{"formula": "ThMgIr4", "sg": "F-43m", "xc": "r2SCAN meta-GGA", "thorium 6d occupation number per atom": 3.2, "band center ε_6d − E_F of occupied Th states [eV]": -3.15, "thorium 5f occupation number per atom": 0.6, "band center ε_5f − E_F of occupied Th states [eV]": -1.99, "iridium 5d occupation number per atom": 8.0, "band center ε_5d − E_F of occupied Ir states [eV]": -2.90}
{"formula": "Ca3Sb2F", "sg": "Pnma", "xc": "r²SCAN+rVV10", "antimony 5s occupation number per atom": 1.8, "band center ε_5s − E_F of occupied Sb states [eV]": -8.57, "antimony 5p occupation number per atom": 4.7, "band center ε_5p − E_F of occupied Sb states [eV]": -1.59, "fluorine 2p occupation number per atom": 5.8, "band center ε_2p − E_F of occupied F states [eV]": -6.75}
{"formula": "Y6CrTe2", "sg": "P-62m", "xc": "r²SCAN+rVV10", "tellurium 5p occupation number per atom": 4.4, "band center ε_5p − E_F of occupied Te states [eV]": -4.43}
{"formula": "La3Pt6Zn2", "sg": "Im-3m", "xc": "r2SCAN meta-GGA", "lanthanum 5d occupation number per atom": 2.2, "band center ε_5d − E_F of occupied La states [eV]": -3.02, "lanthanum 4f occupation number per atom": 0.2, "band center ε_4f − E_F of occupied La states [eV]": -2.69, "platinum 5d occupation number per atom": 9.0, "band center ε_5d − E_F of occupied Pt states [eV]": -3.35}
{"formula": "C15H18ClNO", "sg": "P-1", "xc": "r²SCAN+rVV10", "carbon 2p occupation number per atom": 2.8, "VBM-referenced center of mass of the occupied C 2p partial DOS [eV]": -4.74, "hydrogen 1s occupation number per atom": 0.7, "VBM-referenced center of mass of the occupied H 1s partial DOS [eV]": -5.04, "oxygen 2p occupation number per atom": 4.3, "VBM-referenced center of mass of the occupied O 2p partial DOS [eV]": -3.87}
{"formula": "LaTaO4", "sg": "P2/c", "xc": "r2SCAN meta-GGA", "oxygen 2p occupation number per atom": 4.8, "VBM-referenced center of mass of the occupied O 2p partial DOS [eV]": -2.00}
{"formula": "HgGe2S2", "sg": "R-3m", "xc": "r²SCAN+rVV10", "mercury 5d occupation number per atom": 10, "VBM-referenced center of mass of the occupied Hg 5d partial DOS [eV]": -6.05, "germanium 4s occupation number per atom": 1.6, "VBM-referenced center of mass of the occupied Ge 4s partial DOS [eV]": -8.68, "germanium 4p occupation number per atom": 2.2, "sulfur 3p occupation number per atom": 4.4}
{"formula": "Ag2ZnPdF6", "sg": "P21/c", "xc": "r2SCAN meta-GGA", "silver 4d occupation number per atom": 9.9, "VBM-referenced center of mass of the occupied Ag 4d partial DOS [eV]": -1.09, "zinc 3d occupation number per atom": 9.9, "VBM-referenced center of mass of the occupied Zn 3d partial DOS [eV]": -4.43, "palladium 4d occupation number per atom": 8.4, "VBM-referenced center of mass of the occupied Pd 4d partial DOS [eV]": -1.91}
{"formula": "FeIBr5", "sg": "C2/c", "xc": "r²SCAN+U+rVV10", "iron 3d occupation number per atom": 5.9, "band center ε_3d − E_F of occupied Fe states [eV]": -6.40, "iodine 5p occupation number per atom": 4.5, "band center ε_5p − E_F of occupied I states [eV]": -3.71, "bromine 4p occupation number per atom": 5.4, "band center ε_4p − E_F of occupied Br states [eV]": -2.69}
{"formula": "antimony(III) sulfate", "sg": "R-3", "xc": "r2SCAN meta-GGA", "oxygen 2p occupation number per atom": 4.9, "VBM-referenced center of mass of the occupied O 2p partial DOS [eV]": -3.26}
{"formula": "Rh2Sb", "sg": "Fm-3m", "xc": "r2SCAN meta-GGA", "rhodium 4d occupation number per atom": 8.5, "band center ε_4d − E_F of occupied Rh states [eV]": -2.29, "antimony 5s occupation number per atom": 1.5, "band center ε_5s − E_F of occupied Sb states [eV]": -10.54, "antimony 5p occupation number per atom": 3.1, "band center ε_5p − E_F of occupied Sb states [eV]": -4.48}
{"formula": "SrTaF7", "sg": "P21/m", "xc": "r2SCAN meta-GGA", "tantalum 5d occupation number per atom": 2.0, "VBM-referenced center of mass of the occupied Ta 5d partial DOS [eV]": -3.63, "fluorine 2p occupation number per atom": 5.6, "VBM-referenced center of mass of the occupied F 2p partial DOS [eV]": -1.84}